DFT results

Within HSE06 with r²SCAN's spin-orbit shift, a MoSSe/MoSi2N4 van der Waals heterostructure is found to have a calculated lower sheet's gap of 2.40 eV and a calculated upper sheet's gap of 1.94 eV.

Within r²SCAN+rVV10, C2/c Nb2O5(100) on P63/mmc BaAgSb(0001), fit 2 is found to have a work of separation of 0.784 J/m², a shortest distance across of 2.68 Å and an interface dipole of 3.22 eV.

Im-3m Ta(110) on Fm-3m KCl(100), fit 2 was studied in r²SCAN+rVV10 (remark: this method failed a lab check: work of separation), where its work of separation equals 0.364 J/m².

Within r²SCAN+rVV10, a V2B3 (010)/Cu (110) junction, coincidence cell 2 is found to have a work of separation of 3.88 J/m², a shortest distance across of 2.13 Å and a contact potential of -0.420 eV.

Sc6Sn2O in Fm-3m was studied in DFT (r2SCAN), where its formation energy equals -1.1 eV per atom.

P213 RhSi(110) on P63mc CdS(11-20) was studied in r²SCAN+rVV10 (remark: this method failed a lab check: work of separation), where its work of separation equals 0.988 J/m².

a Ni3P (110)/Cu2HgGeS4 (110) junction was studied in r²SCAN+rVV10, where its shortest distance across equals 2.16 Å and its interface dipole equals -0.697 eV.

InI (010)/Si (100), coincidence cell 2 was studied in r²SCAN+rVV10 with HSE06 band edges, where its valence offset (film less substrate) equals -0.470 eV and its conduction offset (film less substrate) equals -0.169 eV.

InS in Pnnm was studied in HSE06 with spin-orbit coupling where it matters, at 300 K, where its density-of-states mass of the holes in HSE06 equals 1.00 mₑ.

Within r²SCAN+rVV10 with HSE06 band edges, RuO2 (100) on top of ZnSnSb2 (110) (remark: this method failed a lab check: a barrier's change between two metals on one substrate) is found to have an electron barrier of 0.384 eV and a hole barrier of -0.0223 eV.

tetragonal Ta2Tc in I4/mmm was studied in r²SCAN+rVV10, where its formation energy equals -0.4 eV per atom.

a Sr2In2O5 (100)/CuGaSe2 (101) junction was studied in r²SCAN+rVV10, where its work of separation equals 1.29 J/m², its shortest distance across equals 1.82 Å and its interface dipole equals -0.347 eV.